DFT results

| crystal | symmetry | functional | theoretical electronic band gap [eV] | measured |
|---|---|---|---|---|
| AgZn2AlS4 | I-42m, No. 121 | HSE06 hybrid DFT | 3.10 | - |
| YAgTe2 | P-421m, No. 113 | DD-RSH-CAM with spin-orbit coupling | 1.46 | - |
| LaMg4Al2 | P42/mnm, No. 136 | r2SCAN meta-GGA | 0.00 | - |
| LiMgAlF6 | P321 | HSE06 hybrid DFT | 10.38 | - |
| In6Se7 | P21/m, No. 11 | r2SCAN+rVV10 | 0.00 | band gap = 0.34 eV (monoclinic, In6Te7 type, indirect) |
| SrMg2O3 | Immm, No. 71 | DD-r2SCANH with spin-orbit coupling | 6.62 | - |
| alpha-CaZn2(PO4)2 | - | HSE06 hybrid DFT | 5.89 | - |
| Ni2Si | P-62m, No. 189 | r2SCAN meta-GGA | 0.00 | Ni2Si (Pnma): band gap = 0 eV (metallic, no gap) |
| HgGa4As4Se | R3m, No. 160 | G0W0 with spin-orbit coupling | 0.88 | - |
| Al2AsP | P-4m2, No. 115 | HSE06 hybrid DFT | 1.91 | - |
| Sb4As2Se3 | C2/m, No. 12 | HSE06 hybrid DFT | 0.07 | - |
| SrCaSi | Pnma, No. 62 | DD-r2SCANH with spin-orbit coupling | 0.98 | - |
| Sc4Sb3S | R-3m | r2SCAN+rVV10 | 0.00 | - |
| OsGa15Si8Te8 | C2, No. 5 | HSE06 hybrid DFT | 0.00 | - |
| YInSe3 | R3m | HSE06 hybrid DFT | 1.49 | - |
| Cs2RbYCl6 | Fm-3m | DD-r2SCANH with spin-orbit coupling | 8.51 | - |